Q: What does r2SCAN meta-GGA give for interstitial Mg in Al7BN8 in Cm (an ordered alloy) (remark: the guest may have taken a host atom's site; this charge state isn't settled)?
A: The d_min(Mg–N), q = -1 is 2.05 Å and the d_min(Mg–N), q = -2 is 2.05 Å.